{"compound": "Hf3Ge2", "space_group": "P4/mbm", "method": "GGA-PBE", "energy of formation [eV per atom]": -0.7}